First-principles data

Task: estimate the WC result for In_Hg (site 1 of 4) in Hg4Se3Te in P3m1 (on 1 of 16 sublattice sites) (remark: doubtful: it includes the strain energy of another functional's geometry).
Answer: substitution energy E_sub -0.26 eV

Task: estimate the DFT-PBEsol result for Ru_Co in Fe7Co in Im-3m (on 1 of 4 sublattice sites).
Answer: substitution energy E_sub 0.60 eV

Q: What does PBE+D3(BJ) give for Cd_In in InGa3S4 in P3m1 (on 1 of 4 sublattice sites)?
A: The substitution energy E_sub is 1.14 eV.

Q: What does DFT-r2SCAN give for Mn substituting for Ni in B2 NiGa in Pm-3m (1 in 16) (remark: doubtful)?
A: The substitution energy E_sub is 0.69 eV.